DFT results

a-HfO$_{2}$ functionalized with OH at 6.7 groups/nm², F atom (bonded to Si) of intact adsorbed SiF4, adsorption density 0.84 nm⁻² by HSE06 ΔSCF on r²SCAN+rVV10 geometries (remark: its lab check passed, but had no case like this; one small patch, and a learned potential made the glass) => F 1s core ionization energy (relative to the vacuum level of the surface with no adsorbate, calibrated using one experimental peak) 689.80 eV
hydroxylated monoclinic ZrO$_{2}$($\bar{1}$11) surface with a bridging OH density of 4.5 nm⁻², reaction O-Zr(C5H5)(NMe2)2* + H2O → O-Zr(C5H5)(NMe2)(OH)* + HNMe2 (co-reactant's ligand exchange; following O-H* + ZrCp(NMe2)3 → O-Zr(C5H5)(NMe2)2* + HNMe2; the grafted Zr is bonded to two O of the surface), A = 1.33 nm² per surface cell by ωB97M-V//r²SCAN+rVV10 (remark: not checked against measurements; includes a rearrangement after desorption) => desorption energy E$_{des}$ (gaseous product) -0.82 eV
an extra Cu atom in amorphous Ga2O3, mean over cells' lowest sites by DD-PBE0 on r²SCAN geometries (remark: not checked against measurements; a learned potential made the glass) => ε(2+/+) − E$_{v}$ 3.44 eV
oxidative reaction of Br$_{2}$ with the Si–H bond of the silicon model cluster SiH(SiH$_{3}$)$_{2}$–H in aqueous medium, one-step oxidation, [etchant] = 1 M, 3 extra explicit H2O by ωB97M-V/SMD//B3LYP-D4 (remark: this method missed its lab check) => electronic energy of the entrance-channel complex relative to the separated-reactant asymptote -23.9 kJ/mol, ΔE$_{elec}$ of the product complex vs. separated reactants -293.1 kJ/mol
Ga$_{2}$O$_{3}$ with an amorphous structure, O atom (neighbours Ga at 1.84 Å (which has 5 O), Ga at 1.85 Å (3 O), Ga at 1.90 Å (5 O); 2.99 Å from the defect) at interstitial H (charge -1; as H on metal; nearest metals Ga at 1.5 Å, Ga at 2.7 Å, Ga at 2.9 Å, Ga at 3.1 Å and Ga at 3.4 Å) by LAK ΔSCF on r²SCAN geometries (remark: not checked against measurements; a learned potential made the glass; usually not the lowest form at this charge; without the cell's charged background, about 0.2 eV higher per unit of positive charge) => O 1s chemical shift in binding energy, referenced to the average of all O sites in the defect-free film -0.02 eV
vanadium disilicide (P6$_{2}$22), random distribution of silicon vacancies, 5% of Si sites, equivalent to 3.2 per 100 total lattice sites by DFT-PBEsol => rms displacement u$_{rms}$ of atoms from their lattice sites 0.06 Å, largest principal strain against the perfect crystal at equal volume (in any cell, uncertain by up to 2 points) 0.3 %
chlorine-passivated Si$_{0.5}$Ge$_{0.5}$(100)-2×1 surface with a single Cl bonded to every dimer atom, etch step (*Ge)2(*SiCl)GeCl + HCl(g) → (*Ge)(*SiCl)GeCl2 + *GeH (HCl breaking the Ge-Ge back bond), reacting Ge initially bonded to Cl (2.16 Å), Ge (2.44 Å), Ge (2.45 Å) and Si (2.47 Å), breaking the 2.45 Å bond, cell area 1.22 nm² by RPBE//r²SCAN+rVV10 (remark: not checked against measurements; one random arrangement of the alloy) => energy change on adsorption of the intact reactant (negative if bound) 0.06 eV, energy of reaction (infinitely separated reactants to product) 1.04 eV
carborundum (P6$_{3}$mc), 4H, tensile loading ∥ [2$\bar{1}$$\bar{1}$3], uniaxial stress state by DFT-r2SCAN => shortest interatomic distance d(Si–C) at the highest stress for pairs that were neighbours before straining 1.87 Å, largest separation of initially neighbouring silicon and carbon atoms at the highest stress reached 2.21 Å